Calculations on MgCd3S4 [R3m] with LDA yield a theoretical direct band gap of 1.123 eV.